First-principles data

r2SCAN run on CuGaGeS4 in I-4 finished: crystallographic density Dx = 3.93 g/cm^3, signed distance to the hull of all other phases (positive above) = 2 meV per atom, cohesion energy = 3.78 eV/atom [expt.: CuGaGeS4 (tetragonal): density 3.88 g/cm³ (calculated from lattice parameters, X-ray)]
r2SCAN run on cubic TiHf3N4 in No. 221 finished: cell volume per atom = 11 Å³/atom